formula, symmetry, case, theory, remark, isotropic ⁶⁹Ga hyperfine coupling a [MHz], axial ⁶⁹Ga hyperfine coupling b (A∥ = a + 2b) [MHz]
wurtzite GaN, P63mc, "Al on Ga's site next to Fe on Ga's site, charge 0, spin 5/2, about C1 symmetry, nucleus: Ga with 4 N at 1.94 to 1.95 Å, 3.2 Å from the atom with the most spin, mean of 2 alike", DD-PBE0 on HSE06 geometries, the isotropic part lacks core polarization, 7.15, 1.00
beta-Ga2O3, -, "indium on the gallium site neighboring beryllium on the gallium site (In_Ga–Be_Ga), charge 0, spin 1/2, on the Ga site with 4 O at a mean 1.84 Å and the Ga site with 6 O at a mean 2.00 Å, about C1 symmetry, nucleus: Ga with 4 O at 1.83 to 1.87 Å, 3.15 Å from the atom with the most spin", PBEsol on HSE06 geometries, the isotropic part lacks core polarization, -17.9, 0.43
zinc-blende GaAs, F-43m, "S on As's site next to interstitial H, charge +1, spin 1/2, about C3v symmetry, nucleus: Ga with 4 As at 2.44 to 2.45 Å, 6.78 Å from the atom with the most spin, mean of 3 alike", DD-PBE0 on HSE06 geometries, this charge is never the stable one; the isotropic part lacks core polarization, 43.5, 3.89